Crystal	Symmetry	Case	experiment	Functional	Remark	Result
NbVO4	I41md, no. 109	-	-	MACE-MPA-0 (machine-learned potential)	-	volume per atom 11.6 Å3/atom
GeSiO4	C2221	-	-	PBE	-	volume per atom 15.3 Å3/atom
ZnSnO3	C2/m, no. 12	-	-	PBEsol	-	lattice constant a 12.87 Å; unit-cell parameter b 3.240 Å; unit-cell parameter c 6.065 Å; conventional unit cell angle β 104.0 °
hexagonal GaTe	-	two-dimensional (2D) nanosheet, 1L	GaTe (C2/m): ionisation energy = 4.95 eV	PBE	-	IP 5.15 eV
HfSi3O8	C2, no. 5	neutral V_Si defect (site 2 of 2), 24-atom simulation cell, with respect to the elemental phases	-	MACE-MPA-0 (machine-learned potential)	-	formation energy 13.08 eV
cubic InP	F-43m, no. 216	-	a = 5.869 Å (zincblende, 300 K), density = 4791 kg/m³ (sphalerite)	PBE	-	lattice constant a 5.959 Å; density 4.576 g cm⁻³; mean distance to the closest neighbouring atom 2.580 Å; average distance between In and its 4 nearest neighbours 2.580 Å
MgHgZnS3(11-20) surface	P3m1, no. 156	6.0-Å-thick slab	-	RPBE+U	doubtful: it includes the strain energy of another functional's geometry	specific surface energy 0.25 J m-2
GeSe2	-	neutral Se_Ge defect in a sheet, 36-atom supercell	-	HSE06	-	calculated maximum gap around the Fermi energy 1.402 eV; calculated energy of the lowest unoccupied state relative to the highest occupied state 1.402 eV